Computed values

amorphous SiO2 with 4.1 OH per 100 Å² of surface, GaCl3 adsorbed on a full inhibitor layer of (dimethylamino)trimethylsilane (bound by SiMe3(NMe2) + H* → SiC3H9* + C2H7N; 2.8 per nm²), less one molecule per cell,, in-plane cell area 1.45 nm²
functional: ωB97M-V//r²SCAN+rVV10
remark: not checked against measurements; one patch of a glass that a learned potential made; the slab has a lower form
ΔE_ads for the molecularly adsorbed state (negative = stable): -1.10 eV